{"formula": "Ti3SiC2", "sg": "P63/mmc, #194", "case": "substitutional Pt on the Ti site (Pt_{Ti}), the lowest of the inequivalent sites", "xc": "DFT-r2SCAN", "Pt Bader charge [e]": -0.57, "Pt magnetic moment [μ_B]": 0, "relaxation volume ΔV_rel [Å^3]": -1.0, "d_min(Pt-C) [Å]": 2.26, "d_min(Pt-Si) [Å]": 2.52}
{"formula": "NiSi2", "sg": "Fm-3m, #225", "case": "Pt diffusion by exchange with a vacancy, on Si's site, paired with a vacancy of Si", "xc": "DFT-r2SCAN", "Bader charge of Pt in the lowest-energy configuration [e]": -0.98, "Pt magnetic moment in the lowest-energy configuration [μ_B]": 0, "ground-state relaxation volume [Å^3]": -9.6, "shortest Pt–Si interatomic distance in the most stable configuration [Å]": 2.56, "shortest Pt–Ni interatomic distance in the most stable configuration [Å]": 2.57}
{"formula": "clean Al(111)", "case": "Pt atom (in C8H13Pt; bonded to 7 C, and to Al of the surface) of the adsorbed product of the step Pt(MeCp)Me3 → Pt(MeCp)Me2* + Me*, coverage 0.91 per nm²", "xc": "r2SCAN on r2SCAN+rVV10 geometries", "remark": "the product may have lower forms", "initial-state Bader charge of Pt (no core hole) [e]": -0.17, "final-state Bader charge of Pt, including the core-hole charge [e]": -0.02, "number of electrons gained by the adsorbate on core-hole formation from Bader analysis, which overestimates the charge transfer": 0.56}
{"formula": "bare Pt(111)", "case": "surface Pt atom (bonded to 9 Pt, and to W of the adsorbate; 0.1 Å above the adsorbate-free surface's top heavy atom; Pt-Pt 2.71 to 2.93 Å, Pt-adsorbate W 2.65 Å; one of 2 alike) beside the adsorbed product of the step W(CO)5* → W(CO)4* + CO* (earlier: W(CO)6 dissociates at its bond to CO), coverage 0.94 per nm²", "xc": "r2SCAN on r2SCAN+rVV10 geometries", "remark": "the program warned about the relaxation's electronic state; the product may have lower forms", "initial-state Bader charge of Pt (no core hole) [e]": -0.16, "final-state Bader charge of Pt, including the core-hole charge [e]": -0.09, "spread of the Pt 4f7/2 initial-state shifts across like atoms (highest minus lowest) [eV]": 0.07}
{"formula": "an extra Pt atom in amorphous W50Si20N30", "case": "relaxed from the largest voids, mean over sites", "xc": "DFT-r2SCAN", "remark": "a learned potential made the glass", "Bader charge of Pt at its equilibrium site [e]": -1.11, "VB(Pt), relaxed site [Å^3]": 19.5, "magnetic moment of Pt at rest (not at a saddle point) [μ_B]": 0, "minimum interatomic distance to Pt at its resting site [Å]": 2.34}
{"formula": "Mo-site Pt in amorphous MoN", "case": "mean over sites", "xc": "DFT-r2SCAN", "remark": "a learned potential made the glass", "q_Bader(Pt) [e]": 0.09, "V_Bader(Pt) [Å^3]": 16.3, "μ(Pt) [μ_B]": 0, "minimum interatomic distance to Pt [Å]": 2.05}